{"formula": "Ca2Pt2In", "sg": "C2/c, No. 15", "xc": "BEEF-vdW", "density of states within about 0.2 eV of the Fermi energy [states/eV per atom]": 0.371}
{"formula": "Ru4Ni(010) slab", "sg": "Immm, No. 71", "case": "7.4 Å thick film", "xc": "r2SCAN", "density of states within about 0.2 eV of the Fermi energy [states/eV per atom]": 1.309}
{"formula": "ScZrRuAg(110) slab", "sg": "P4mm, No. 99", "case": "9.0 Å thick film", "xc": "r2SCAN", "density of states within about 0.2 eV of the Fermi energy [states/eV per atom]": 0.657}
{"formula": "YHfCu4(110) slab", "sg": "P4/mmm, No. 123", "case": "9.4 Å thick film", "xc": "r2SCAN", "density of states within about 0.2 eV of the Fermi energy [states/eV per atom]": 0.596}
{"formula": "Ti2WNi", "sg": "P4/mmm", "case": "(110) surface, 10.9 Å film", "xc": "LDA", "density of states within about 0.2 eV of the Fermi energy [states/eV per atom]": 1.207}
{"formula": "TaIr2(001) slab", "sg": "I4_1/amd, No. 141", "case": "12.0 Å thick film", "xc": "r2SCAN+SOC", "density of states within about 0.2 eV of the Fermi energy [states/eV per atom]": 0.569}
{"formula": "AgSb2Te4", "sg": "R-3m, No. 166", "case": "two-dimensional crystal, 2 monolayers", "xc": "TM", "density of states within about 0.2 eV of the Fermi energy [states/eV per atom]": 0.457}
{"formula": "Pd7CuAs2(100) slab", "sg": "I4/mmm, No. 139", "case": "4.0 Å thick film", "xc": "r2SCAN", "remark": "doubtful", "density of states within about 0.2 eV of the Fermi energy [states/eV per atom]": 0.366}
{"formula": "TiWCr2N2(110) slab", "sg": "P4mm, No. 99", "case": "6.2 Å thick film", "xc": "LDA", "density of states within about 0.2 eV of the Fermi energy [states/eV per atom]": 0.665}
{"formula": "Nb3Rh7(100) slab", "sg": "C2/m, No. 12", "case": "6.9 Å thick film", "xc": "HSE12s", "density of states within about 0.2 eV of the Fermi energy [states/eV per atom]": 0.555}
{"formula": "BaPt2InSn", "sg": "P2_1/m, No. 11", "xc": "WC", "density of states within about 0.2 eV of the Fermi energy [states/eV per atom]": 0.586}
{"formula": "Zr3PtPd2Al3", "sg": "P-62m", "xc": "r2SCAN", "density of states within about 0.2 eV of the Fermi energy [states/eV per atom]": 0.647}